DFT results

GaAl<sub>3</sub>As<sub>2</sub>SbP in Pm by r²SCAN => volume 23.7 Å^3/atom